DFT results

At the HSE06 level, a film, in (100) orientation, of BaNi2Si (≈10-Å-thick layer) shows a vacuum work function of 2.70 eV.